Computed values

DFT-HSE06 gives Cd₂YbP₂ [P-3m1, trigonal] a theoretical direct band gap of 1.06 eV.

DFT-HSE06 predicts that CaKBO₃ [C2/m, monoclinic] has a theoretical band-gap energy of 5.24 eV.